Computed values

## a-InGaZnO4 model prepared by cooling at 3 K/ps, In atom (bonded to 6 O at 2.11 to 2.51 Å), defect-free, melt-quenched sample 5
HSE06 on r2SCAN geometries results
remark: such values missed their lab check, which had only other elements; a learned potential made the glass
C_Q(¹¹⁵In): 280 MHz